Compound; Symmetry; System; Method; Result
Cu; Fm-3m; Ta on Cu's site at the 1/2⟨110⟩ 60° dislocation, Burgers vector 1/2⟨110⟩, line along ⟨110⟩, glide plane (111), one defect per 7.6 Å of line; DFT (PBEsol); "distance from Ta to its nearest atom (in the bulk) 2.55 Å; Löwdin charge of Ta (in the bulk) -0.63 e"
ruthenium metal (Ru); No. 194; Ta replacing Ru at the 1/3⟨11-20⟩(0001) edge dislocation, Burgers vector b = 1/3⟨11-20⟩, dislocation line ∥ ⟨1-100⟩, glide plane (0001), defect spacing along the line 9.3 Å; DFT (PBEsol); "distance from Ta to its nearest atom (in the bulk) 2.66 Å; Löwdin charge of Ta (in the bulk) 0.14 e"
niobium metal (Nb); No. 229; Nb-site Ta impurity at the edge dislocation (b = 1/2⟨111⟩), b = 1/2⟨111⟩, ξ ∥ ⟨112⟩, (110) glide plane, defect repeated periodically every 8.0 Å along the line; DFT (PBEsol); "distance from Ta to its nearest atom (in the bulk) 2.84 Å; Löwdin charge of Ta (in the bulk) 0.08 e"
wolfram (W); No. 229; W-site Ta impurity at the edge dislocation (b = 1/2⟨111⟩), b = 1/2⟨111⟩, ξ ∥ ⟨112⟩, (110) glide plane, defect repeated periodically every 7.7 Å along the line; DFT (PBEsol); "distance from Ta to its nearest atom (in the bulk) 2.75 Å; Löwdin charge of Ta (in the bulk) 0.07 e"
molybdenum (Mo); No. 229; Mo-site Ta impurity at the edge dislocation (b = 1/2⟨111⟩), b = 1/2⟨111⟩, ξ ∥ ⟨112⟩, (110) glide plane, defect repeated periodically every 7.7 Å along the line; DFT (PBEsol); "distance from Ta to its nearest atom (in the bulk) 2.73 Å; Löwdin charge of Ta (in the bulk) 0.03 e"
rhodium aluminide (RhAl); No. 221; substitutional Ta on the Rh sublattice at an anti-phase boundary on (110), 1/2[1-11] shift, after a sideways translation away from the ideal geometry; DFT (r2SCAN); "distance from Ta to its nearest atom (on the site nearest the fault plane) 2.635 Å; Bader charge of Ta (far from the fault) -0.68 e; distance from Ta to its nearest atom (far from the fault) 2.657 Å; relaxation volume (far from the fault) 7.5 Å³"